Simulation summary

crystal; space group; functional; remark; CBM effective mass [m_0]
Cd2HgSSe2; I-4m2; DFT-r2SCAN; -; 0.06
Sr2AlGeAs; P21/m; DFT-r2SCAN; -; 0.42
Na4BaAs2; R-3m; DFT-PBEsol; -; 0.08
Sc4SeS3Te2; Cm; rVV10; doubtful: the gap is so narrow that the bands may be inverted; 0.54